{"compound": "(100) Zn3CaGe2 surface", "space_group": "C2/m, No. 12", "system": "7.2 Å film", "method": "DFT-LDA", "average DOS within approximately ±0.2 eV of the Fermi level [states/eV per atom]": 0.315}
{"compound": "(100) Sn2Ag2Ba surface", "space_group": "I4/mmm, No. 139", "system": "4.8 Å film", "method": "r2SCAN meta-GGA", "average DOS within approximately ±0.2 eV of the Fermi level [states/eV per atom]": 0.816}
{"compound": "HfNiAs2", "system": "film, in (100) orientation,, about 10 Å thick (on the ordered crystal's own axes), with Sb for the outermost As", "method": "HSE06 hybrid DFT", "average DOS within approximately ±0.2 eV of the Fermi level [states/eV per atom]": 0.418}
{"compound": "Sn3Te", "space_group": "P4/mmm", "system": "(110) surface, 6.1 Å film", "method": "r2SCAN meta-GGA", "remark": "doubtful", "average DOS within approximately ±0.2 eV of the Fermi level [states/eV per atom]": 0.528}
{"compound": "Ir4Al", "space_group": "I4/m", "system": "(101) surface, 9.7 Å film", "method": "r²SCAN+SOC", "average DOS within approximately ±0.2 eV of the Fermi level [states/eV per atom]": 0.840}
{"compound": "(10-10) Ga2VZr6 surface", "space_group": "P-62m, No. 189", "system": "19.6 Å film", "method": "vdW-DF3-opt2", "average DOS within approximately ±0.2 eV of the Fermi level [states/eV per atom]": 1.085}
{"compound": "(110) InNbTi2 surface", "space_group": "Fm-3m, No. 225", "system": "6.9 Å film", "method": "DFT-LDA", "average DOS within approximately ±0.2 eV of the Fermi level [states/eV per atom]": 1.542}
{"compound": "Pd2CuAl", "space_group": "I4/mmm", "method": "vdW-DF2", "average DOS within approximately ±0.2 eV of the Fermi level [states/eV per atom]": 0.243, "mean magnitude of the group velocity on the Fermi surface [10⁵ m/s]": 9.958}